Simulation summary

r²SCAN+rVV10 run on β-Si3N4(0001) with 6.0 NH2 and 6.0 NH per nm², etch step (*N)2(*NH)Si(OCH3) + H2O(g) → (*N)2Si(OCH3)(OH)···*NH2 (H2O adding across the Si-N back bond (to *NH)), 1.50 nm² cell (remark: this method missed its lab check on barriers) finished: activation barrier (from the adsorbed state) = 1.93 eV, transition-state energy (relative to the separated reactants) = 1.40 eV, reverse barrier = 0.58 eV
LDA run on antiparallel bilayer SnSe2 sliding from AbC AcB to AbC BaC stacking, under a vertical pressure of 1 GPa, sites lettered from the bottom, anions in capitals (remark: the same calculation in r2SCAN+rVV10 missed its lab check) finished: width of a shear domain wall (Frenkel-Kontorova model) = 2.27 nm